compound	symmetry	method	remark	mixing energy relative to HfZrSeO₅ and TiZrSeO₅ in the Pm structure [meV atom⁻¹]
HfTiZr₂Se₂O₁₀	Cm, No. 8	vdW-DF-C09	doubtful: it includes the strain energy of another functional's geometry	-4.321